A neutral silicon self-interstitial in orthorhombic Si7C5Ge2 (space group Imm2, No. 44) (vs. pure elements, 28 atoms/cell) was studied in optB88-vdW (remark: doubtful: it includes the strain energy of another functional's geometry), where its defect formation energy equals 3.36 eV.
Within LDA, monoclinic ZrSnS4 (space group P21/m, No. 11) is found to have a volume per atom of 21.4 Å^3/atom.
Within HISS+SOC, a (010)-oriented surface of monoclinic Be2ZnTe3 (space group Cc, No. 9) (18.3 Å thick layer) is found to have a VBM depth below vacuum of 5.66 eV.
orthorhombic GeSiC3 (space group Imm2, No. 44) was studied in LDA, where its theoretical band-gap energy equals 0.00 eV.
Within rVV10, a 2D sheet of monoclinic ordered WS1.5Te0.5 (space group Cm, No. 8) (layer number N = 1) (remark: doubtful) is found to have an electron affinity of 4.43 eV.
Within r²SCAN, trigonal Ra4Mg4SbP3H4 (space group P3m1, No. 156) (remark: doubtful) is found to have a harmonic average of the effective mass of holes over crystal directions of 1.100 mₑ.
Cadmium at the silver position in orthorhombic BaScAgS2Se (space group Cmcm, No. 63) (1 out of 6) was studied in vdW-DF2 (remark: doubtful: it includes the strain energy of another functional's geometry), where its ΔE_sub equals 0.55 eV.
A (010)-oriented surface of monoclinic Sr3Pd2Sn3 (space group C2/m, No. 12) (7.0 Å thick layer) was studied in HSE06 (remark: doubtful: it includes the strain energy of another functional's geometry), where its surface energy per unit area equals 1.02 J m-2.
Tin at the aluminum position in monoclinic In5AlP4As2 (space group Pm, No. 6) (1 out of 4) was studied in r2SCAN+rVV10, where its theoretical largest eigenvalue gap in the neighborhood of the Fermi level equals 0.820 eV and its theoretical HOMO-LUMO gap equals 0.000 eV.
A neutral cobalt-on-nickel antisite in tetragonal ScCo2NiC (space group P4/mmm, No. 123) (30-atom simulation cell) was studied in optB88-vdW, where its electronic density of states near the Fermi level (within about 0.4 eV) equals 0.680 states/eV per atom.
Within PBEsol, a (10-10)-oriented surface of hexagonal Y2Zn6Ge3 (space group P-62m, No. 189) (6.5 Å thick layer) is found to have a work function of 3.72 eV.
Within r²SCAN, neutral interstitial hydrogen in triclinic Ag3Zn4Al4 (space group P-1, No. 2) (33-atom simulation cell) is found to have an electronic density of states near the Fermi level (within about 0.4 eV) of 0.275 states/eV per atom.
Within HISS, a (110)-oriented surface of tetragonal ordered IrIn0.2Ga0.8 (space group P4/mmm, No. 123) (8.5 Å thick layer) is found to have an electronic density of states near the Fermi level (within about 0.2 eV) of 0.293 states/eV per atom.
monoclinic ordered Sn0.4Ge0.6Se0.8Te0.2 (space group Cm, No. 8) was studied in r2SCAN+SOC, where its theoretical min. direct gap equals 0.362 eV.
A (11-20)-oriented surface of rhombohedral KInH (space group R-3m, No. 166) (10.2 Å thick layer) was studied in PET-MAD-S 1.6 (machine-learned potential), where its surface energy per unit area equals 0.43 J m-2.
Within r²SCAN, Y4Rh3Pt (space group P4/mmm) is found to have an electronic density of states near the Fermi level (within about 0.4 eV) of 0.464 states/eV per atom.
A neutral tellurium-on-cadmium antisite (site 1 of 2) in rhombohedral Cd4HgZnTe6 (space group R3, No. 146) (vs. pure elements, 24 atoms/cell) was studied in PET-OMAD-S (machine-learned potential), where its defect formation energy equals 2.17 eV.
Within r2SCAN+rVV10, a 2D sheet of orthorhombic MgTeMoO6 (space group P21212, No. 18) (layer number N = 1) is found to have a harmonic average of the effective mass of holes over crystal directions of 2.811 mₑ.
Within LDA, a neutral indium-on-arsenic antisite in orthorhombic ordered In0.5Al0.5As0.5Sb0.5 (space group Pmmn, No. 59) (32-atom simulation cell) is found to have an electronic density of states near the Fermi level (within about 0.4 eV) of 0.382 states/eV per atom.
Within r²SCAN, a (010)-oriented surface of orthorhombic NbPd2 (space group Immm, No. 71) (11.7 Å thick layer) is found to have a surface energy per unit area of 2.49 J m-2.
orthorhombic Ti2TaW3N6 (space group Pmm2, No. 25) was studied in r²SCAN, where its electronic density of states near the Fermi level (within about 0.4 eV) equals 0.206 states/eV per atom.
Within PBEsol+SOC, cubic FeAl2 (space group Fd-3m, No. 227) is found to have an electronic density of states near the Fermi level (within about 0.4 eV) of 0.653 states/eV per atom.
Cesium at the sodium position in double perovskite NaMgLaTeO6 (1 out of 4) was studied in HSE06 (remark: doubtful: it includes the strain energy of another functional's geometry), where its ΔE_sub equals 1.30 eV.
A (110)-oriented surface of tetragonal TiFe2In (space group P4/mmm, No. 123) (4.2 Å thick layer) was studied in BEEF-vdW (remark: doubtful), where its net magnetization equals 0.67 μB/atom.